DFT results

SCAN run on BaAg2HfSe4 in I222, (001) surface, 12.8 Å film finished: electron affinity = 3.7 eV
r2SCAN run on (010) K3Na2I5 surface in Immm, No. 71, slab thickness = 3.4 Å finished: electron affinity = 1.4 eV